{"formula": "Ag1 As1 K2", "sg": "Cmcm", "xc": "r²SCAN+rVV10", "static k value": 10.3}
{"formula": "Cl4 Rb3 Tl1", "sg": "P4/mmm", "xc": "r²SCAN+rVV10", "static k value": 13.5}